Calculated properties

monoclinic ordered SrPdSb<sub>0.5</sub>As<sub>0.5</sub> (C2/m, No. 12) was studied in r2SCAN+rVV10, where its enthalpy of formation equals -1.03 eV atom⁻¹.
Within rMS-RPBEl, rhombohedral ordered AlAs<sub>0.4</sub>Sb<sub>0.6</sub> (R3m, No. 160) (remark: doubtful: it includes the strain energy of another functional's geometry) is found to have an enthalpy of formation of -0.27 eV atom⁻¹.
Within DFT (LDA), PdAuCuIn (Pmmm) (remark: doubtful: it includes the strain energy of another functional's geometry) is found to have an enthalpy of formation of -0.26 eV atom⁻¹.
Ag2AuIn (P4/mmm) was studied in SCAN+rVV10, where its enthalpy of formation equals -0.13 eV atom⁻¹.